gaseous Ge(OH)(iPr-amd)⁻, doublet, rearranged, anion of: (N,N'-diisopropylacetamidinato)(hydroxo)germanium; ωB97X-D3(BJ) (remark: the ion is at best metastable); Hirshfeld charge on the Ge atom -0.10 e; Hirshfeld spin population on the Ge atom 0.73